| formula | space group | method | ρ_calc [g cm⁻³] | nearest-neighbor distance averaged over all atoms [Å] | a [Å] | lattice constant c [Å] | average Hf-site bond length (6 nearest neighbors) [Å] |
|---|---|---|---|---|---|---|---|
| ordered Zr0.5Hf0.5N | P-6m2, No. 187 | DFT-PBE | 10.35 | 2.282 | 3.174 | 5.477 | 2.276 |